Calculated properties

| crystal | space group | system | theory | remark | result |
|---|---|---|---|---|---|
| tetragonal intermetallic Y5PtAu4 | P4/mmm, No. 123 | - | GGA-PBEsol | - | near-Fermi-level density of states (DOS, window half-width ≈ 0.2 eV) 0.632 states/eV per atom |
| tetragonal niobium germanide (Nb3Ge2) | P4/mbm, No. 127 | neutral V_Nb (4-fold site), 30-site supercell | HSE | - | near-Fermi-level density of states (DOS, window half-width ≈ 0.4 eV) 0.371 states/eV per atom |
| monoclinic calcium manganese chloride (CaMnCl6) | C2, No. 5 | neutral V_Cl (site 2 of 3), 32-site supercell | DFT-LDA | - | total spin moment per cell 13 Bohr magnetons; highest spin magnetic moment among all atomic sites 3.849 Bohr magnetons |
| tetragonal intermetallic TaAl | I41/amd, No. 141 | Ga_Al, substitution level 1/18 | r2SCAN+SOC | - | near-Fermi-level density of states (DOS, window half-width ≈ 0.4 eV) 0.526 states/eV per atom |
| orthorhombic intermetallic Ba2AuCu(010) surface | Amm2, No. 38 | 11.3 Å thick film | GGA-PBEsol | - | average nearest-neighbor distance 2.951 Å; slab thickness d between the centres of the outermost atoms 9.080 Å; min. internuclear distance 2.630 Å |
| monoclinic ordered In0.25Al0.25Ga0.5P0.75Sb0.25 | Pm, No. 6 | - | r²SCAN | - | density 4.350 g/cc; average nearest-neighbor distance 2.425 Å; a-axis length 7.029 Å; b-axis lattice constant 4.060 Å; length of lattice vector c 7.042 Å; cell angle beta (conventional cell) 109.6 degrees |
| Mg2SeTe | R-3m | (10-10) surface, 10.4 Å film | CHGNet 0.3.0 (machine-learned potential) | - | surface formation energy 0.40 J m-2 |
| monoclinic ordered HfTe1.25S0.75 | Cm, No. 8 | - | rVV10 | - | mean atomic volume 28.7 Å³ per atom |
| HfSnPtS6 | - | sheet | GGA-PBEsol | - | ionization energy 6.52 eV |
| orthorhombic intermetallic TiNi2Cu(100) surface | Pmmn, No. 59 | 8.3 Å thick film | optPBE-vdW | - | near-Fermi-level density of states (DOS, window half-width ≈ 0.2 eV) 0.674 states/eV per atom |
| Sc3IrRhSn | I4/mmm | - | GGA-PBEsol | - | near-Fermi-level density of states (DOS, window half-width ≈ 0.4 eV) 0.503 states/eV per atom; enthalpy of mixing ΔH_mix from the P4/mmm end members Sc3Ir2Sn and Sc3Rh2Sn -4.740 meV/atom |
| monoclinic GeSiN2O | Pc, No. 7 | F_O (next to 1 Ge and 1 Si), substitution level 1/8 | vdW-DF-cx | doubtful: it includes the strain energy of another functional's geometry | energy of substitution 0.94 eV |
| monoclinic sodium mercury selenide (NaHgSe) | C2/m, No. 12 | (010)-oriented surface, 10.7 Å thick film | HSE12 | doubtful: it includes the strain energy of another functional's geometry | surface formation energy 0.19 J m-2 |
| orthorhombic scandium gold oxide (ScAuO3) | Cmmm, No. 65 | neutral Au_i, vs. pure elements, 30 atoms/cell | DFT-LDA | doubtful: it includes the strain energy of another functional's geometry | defect formation energy 2.99 eV |
| MgTi4N5 | Immm | - | BEEF-vdW | - | near-Fermi-level density of states (DOS, window half-width ≈ 0.2 eV) 0.334 states/eV per atom |
| CuGaTe2 | P3m1 | (11-20) surface, 4.2 Å film | HSE | doubtful: this k-mesh is coarse for a metal | electron affinity χ 3.19 eV |